sX-LDA run on tetragonal B2CTe (I-42d, no. 122) finished: calculated energy gap = 0.61 eV
MACE-MPA-0 (machine-learned potential) run on orthorhombic CrCu5 (Cmmm, no. 65) (remark: not the ground state; without LO-TO splitting) finished: highest-frequency Γ mode without LO–TO splitting = 238 1/cm
PBEsol run on Ag2HgGeTeSSe2 (P1) finished: isotropic aggregate V_S = 1.480 km/s, Debye temperature from elastic constants = 167.3 K
N12 run on cubic KCdIrH6 (F-43m, no. 216) finished: E_form = -0.01 eV atom⁻¹
EAM (force field) run on tetragonal Ta2W2Mo (I4mm, no. 107), +2% strain applied along the [100] axis finished: lowest optical-branch frequency at the BZ center (negative for an imaginary mode) = 91.44 1/cm
LDA (VWN) run on orthorhombic scandium monosilicide (Pnma, no. 62), lattice fixed to that of TiSi finished: density of states within about 0.2 eV of the Fermi energy = 0.555 states/eV per atom
PET-MAD-S 1.6 (machine-learned potential) run on hexagonal Cd2InN (P6_3/mmc, no. 194) (remark: without LO-TO splitting) finished: highest-frequency Γ mode without LO–TO splitting = 367 1/cm
r2SCAN run on LiBeAs (P-6m2) finished: density of states within about 0.2 eV of the Fermi energy = 0.172 states/eV per atom, average band velocity magnitude at E_F = 13.00 10⁵ m/s